Q: What does rev-vdW-DF2 give for the band of the bend of OH bonded to Si (mixed with the motion of the slab's own bonds; Si-O stretch of OH bonded to Si; the higher in wavenumber of 2 such; 3 modes per cell) at the reacting site before the step O-H* + HfBr4 → O-HfBr3* + HBr on α-cristobalite SiO2(101) surface with 4.9 single silanol groups per nm² (1.6 nm² surface cell) (remark: not checked against measurements)?
A: The IR intensity per cell with the field normal to the surface is 26 km/mol.

Q: What does PBEsol give for the band of the bend of SiH bonded to three Si (4 modes per cell) at the reacting site after the step SiH2Cl* → SiH* + HCl(g) (at two bonded surface atoms (Si-SiH2Cl and Si-H)) on Si(110) covered with hydrogen except at the reacting site (1.3 nm² surface cell) (remark: not checked against measurements; the product may have lower forms; rough, from few k-points)?
A: The infrared intensity per cell, sum of the two in-plane polarizations is 850 km/mol.